1. Zr₆Li₁₀S₁₇ (space group C2/m): r2SCAN meta-GGA optical dielectric constant 7.22, lowest zone-center optical phonon frequency 36 1/cm, maximum zone-center phonon frequency with LO-TO splitting 433 1/cm, mean infrared-active phonon frequency 75 1/cm
2. YRbO₂ (space group P6₃/mmc): DD-RSH-CAM with spin-orbit coupling calculated minimum direct energy gap less the fundamental gap with the dielectric-dependent range-separated hybrid DD-RSH-CAM 0.06 eV
3. LiRhS2 (space group P-3m1), temperature: 300, bands: hse06, carriers: holes, doping: 19: strained cells' stresses (r²SCAN) P-wave modulus M as provided to AMSET 133 GPa
4. AlGeSbO₆ (space group P312): HSE06 hybrid DFT calculated direct band gap 3.48 eV, ρ 6.13 g/cm³, formation energy with respect to competing phases 56 meV/atom
5. SnGeI₄ (space group Pm): HSE06+D3 magnetic moment 0.00 Bohr magnetons per atom
6. PbAu₂C₄N₄ (space group I4/mmm): r²SCAN+rVV10 magnetic moment 0.00 Bohr magnetons per atom
7. ZrMg₂ (space group P3̄m1): r2SCAN meta-GGA magnetic moment 0.00 Bohr magnetons per atom
8. Pd₅Hf (space group P6̄2m): PBEsol with the coupling to phonons Sommerfeld constant γ 4.27 mJ/(mol K²)
9. ThRu3C (space group Pm-3m): r2SCAN meta-GGA transport spin polarization (negative if minority spins dominate) 0.0 %
10. Os₂CaSi₂ (space group I4/mmm): linear response in PBEsol electron-phonon coupling constant λ 0.26
11. BiBa₃O (space group Pm3̄m): r2SCAN meta-GGA cell volume per atom 32.3 Å³/atom
12. Cr₂CdHgO₈ (space group C2/m): G₀W₀@r²SCAN (with r²SCAN's spin-orbit coupling added) calculated spin-orbit-corrected G0W0 minimum direct gap 3.50 eV, calculated ΔEg (direct minus fundamental, SOC-corrected G0W0) 0.04 eV
13. TiNi2Zn (space group Fm-3m): r2SCAN meta-GGA magnetic moment 0.00 Bohr magnetons per atom
14. LiGe₂N₃ (space group Cmc2₁): HSE06 hybrid DFT calculated direct band gap 2.97 eV
15. SiB2O5 (space group R32): HSE06 hybrid DFT calculated E_gap 7.78 eV
16. L10 FePd (space group P4/mmm): r2SCAN meta-GGA ΔHf -0.12 eV/atom
17. Pb₄OSe₃ (space group P4/nmm): r²SCAN+rVV10 ΔHf -0.77 eV/atom
18. HgNiS2 (space group P21/c): r2SCAN meta-GGA optical dielectric constant 14.14
19. RbK2Au3Sb2 (space group R-3m): r²SCAN with spin-orbit coupling VB-edge spin splitting Δv from r2SCAN 0.000 meV, Rashba spin-orbit coupling strength at the top of the valence band in r2SCAN 0.00 eV Å, spin splitting at the bottom of the conduction band with the r2SCAN meta-GGA 0.000 meV, Rashba parameter at the conduction band minimum (r2SCAN) 0.00 eV Å, valley splitting energy at the top of the valence band with the r2SCAN meta-GGA 0.000 meV
20. ScTe₂ (space group P3̄m1): r²SCAN+rVV10 magnetic moment 0.00 Bohr magnetons per atom
21. Cd₂La (space group P6/mmm): isotropic Eliashberg theory in PBEsol superconducting transition temperature from isotropic Eliashberg theory 2.5 K
22. Hg2IBr (space group I4mm): rev-vdW-DF2 cell volume per atom 33.4 Å³/atom
23. ScSCl (space group Pmmn): the Bethe-Salpeter equation (on r²SCAN's bands) BSE binding energy of the lowest singlet exciton 0.361 eV, splitting between the lowest singlet and the lowest bright exciton 234 meV, total oscillator strength per unit volume of the lowest-energy bright exciton 1.14 per nm³, lowest bright exciton oscillator strength for optimally polarised light 3.4 per nm³, exciton singlet–triplet splitting 50.4 meV
24. Cu₃P (space group P6₃/mmc): HSE06 hybrid DFT calculated E_gap 0.00 eV